Compound, Method, Remark, Result
phosphorus atom replacing sulfur in a free-standing 2H-MoS2 monolayer, r2SCAN+rVV10, -, q at E_F = E_VBM + E_g/2 -1 e
H interstitial within a freestanding 2H-MoSe2 monolayer, HSE06, -, q at E_F = E_VBM + E_g/2 1 e; q_max (stable charge states) 1 e; lowest thermodynamically stable charge state 0.00 e
Cr_W–H_ad complex in free-standing monolayer 2H-WS2, rev-vdW-DF2, -, q at E_F = E_VBM + E_g/2 0.00 e
Cl on an outer site of N in free-standing monolayer MoSi2N4, dielectric-dependent range-separated hybrid r2SCAN, -, q at E_F = E_VBM + E_g/2 0.00 e; q_max (stable charge states) 2 e; lowest thermodynamically stable charge state -1 e
Ag_Pt in free-standing monolayer 1T-PtS2, HSE06, -, q at E_F = E_VBM + E_g/2 0.00 e; q_max (stable charge states) 1 e; lowest thermodynamically stable charge state -1 e
C on Cl's site in free-standing monolayer ZrNCl (β), HSE06, a further charge may be stable; a charge is only barely stable, q at E_F = E_VBM + E_g/2 1 e; q_max (stable charge states) 2 e; lowest thermodynamically stable charge state -1 e
Cr_Hf in free-standing monolayer 1T-HfSe2, rev-vdW-DF2, -, q at E_F = E_VBM + E_g/2 -1 e
C-for-Se substitution in a suspended 2H Janus WSSe monolayer, HSE06, -, q at E_F = E_VBM + E_g/2 0.00 e; q_max (stable charge states) 0.00 e; lowest thermodynamically stable charge state -1 e
V_Hf in free-standing monolayer 1T-HfS2, rev-vdW-DF2, -, q at E_F = E_VBM + E_g/2 0.00 e
H on N's site in free-standing monolayer h-BN, r2SCAN+rVV10, -, q at E_F = E_VBM + E_g/2 0.00 e
O2 on S's site in free-standing monolayer 1T-SnS2, HSE06, -, q at E_F = E_VBM + E_g/2 0.00 e; q_max (stable charge states) 2 e; lowest thermodynamically stable charge state 0.00 e
Ta_Mo–H_ad complex in free-standing monolayer 2H-MoTe2, dielectric-dependent range-separated hybrid r2SCAN, a charge is only barely stable, q at E_F = E_VBM + E_g/2 0.00 e; q_max (stable charge states) 1 e; lowest thermodynamically stable charge state -1 e